| crystal | symmetry | system | functional | remark | result |
|---|---|---|---|---|---|
| VNbP | P31m | - | AM05 | - | electronic DOS in a window of about ±0.4 eV centered on the Fermi energy 0.633 states/eV per atom |
| RhSr2BaO5 | Immm | (010) surface plane, 11.9 Å film | optPBE-vdW | - | calculated electronic band gap 0.00 eV |
| Pd2Si (dipalladium silicide) | P31m | Cd_{Pd} (11-fold site), 1 in 18 | r2SCAN+rVV10 | - | electronic DOS in a window of about ±0.4 eV centered on the Fermi energy 0.153 states/eV per atom |
| CuCaAsF | P4/nmm | - | PBEsol | - | atomic volume 16.0 Å^3/atom |
| TiNbMo2Al12 | I4/mmm | neutral Mo-on-Al antisite (next to 8 Al, 2 Nb and 2 Ti), 32-atom cell, from the pure elements | LDA | doubtful: it includes the strain energy of another functional's geometry | defect formation energy 1.64 eV |
| MgRaSbH | P3m1 | - | r²SCAN | - | atomic volume 27.4 Å^3/atom |
| V7Ge | Pm-3 | Si_{Ge}, 1 in 4 | HSE06 | - | substitutional energy -0.38 eV |
| RhYMg | Pnma | Zn_{Mg}, 1 in 8 | mBEEF | doubtful: it includes the strain energy of another functional's geometry | substitutional energy -0.14 eV |